Calculated properties

Within r2SCAN, an interfacial Ge dangling bond (Si₂Ge back-bonds) at SiO2 on unstrained Si0.5Ge0.5(001) (depth in Si0.5Ge0.5 = 0.5 Å, relative to interface 2) (remark: one site in one model; shallow levels aren't counted) is found to have a stable charge state q for EF anywhere in the Si0.5Ge0.5 band gap of -1 e.

a threefold-coordinated Si atom (neighbors Ge, O and Si) with F added near the interface of HfO2/SiO2 on Si0.5Ge0.5(001) biaxially strained to match Si (0.6 Å from interface 1 into the Si0.5Ge0.5, whose upper (001) face abuts SiO2) was studied in HISS (remark: one site in one model; shallow levels aren't counted; a lower structure may be missing), where its stable charge state q for EF anywhere in the Si0.5Ge0.5 band gap equals 0.00 e.